Calculated properties

* Tl2Cu(SeO3)2 (C2/m): r2SCAN+rVV10 E_f -0.85 eV atom⁻¹
* Zn3Pd2 (R-3m): r2SCAN E_f -0.47 eV atom⁻¹
* Pt4Pd3Ni (C2/m): r2SCAN E_f -0.05 eV atom⁻¹
* Al3Ga6Ag (Cmc2_1): r2SCAN E_f 0.11 eV atom⁻¹
* MnAg2K3Cl9 (P-3m1): r2SCAN+U+rVV10 E_f -1.46 eV atom⁻¹
* LaY2Ni (Cmcm): r2SCAN E_f -0.16 eV atom⁻¹
* In2YBa3O6 (P-3m1): r2SCAN E_f -2.56 eV atom⁻¹
* Rh3NaCs2F12 (R-3m): r2SCAN E_f -2.28 eV atom⁻¹
* PtRhLa2Ge4 (Amm2): r2SCAN E_f -0.97 eV atom⁻¹
* InCuTlF6 (Imma): r2SCAN E_f -2.28 eV atom⁻¹
* Ag2Pt2La3Ge4 (Immm): r2SCAN E_f -0.89 eV atom⁻¹
* AlPbF5 (I4/m): r2SCAN E_f -3.32 eV atom⁻¹
* BeKRbI4 (P2_1/m): r2SCAN+rVV10 E_f -1.28 eV atom⁻¹
* SrCu5P2 (Immm): r2SCAN E_f -0.36 eV atom⁻¹
* CoCaRbH6 (F-43m): r2SCAN E_f -0.37 eV atom⁻¹
* ScRbSiO4 (P2_1/m): r2SCAN E_f -3.06 eV atom⁻¹
* ZnIrNb (Cmcm): r2SCAN E_f -0.48 eV atom⁻¹
* W8CuY5O32 (C2): r2SCAN E_f -2.76 eV atom⁻¹
* K2Fe(TeO4)2·2H2O (P-1): r2SCAN+U E_f -1.33 eV atom⁻¹
* Y3Ag4AlS8 (C2/m): r2SCAN+rVV10 E_f -1.31 eV atom⁻¹
* FeMnRb2Se4 (Fddd): r2SCAN+rVV10 E_f -0.98 eV atom⁻¹
* BaIr2Sb2 (P21/m): r2SCAN E_f -0.58 eV atom⁻¹
* Ir2V2Ca (I4/mmm): r2SCAN E_f -0.51 eV atom⁻¹
* AuCu4Sr2Sb3 (P-4m2): r2SCAN E_f -0.51 eV atom⁻¹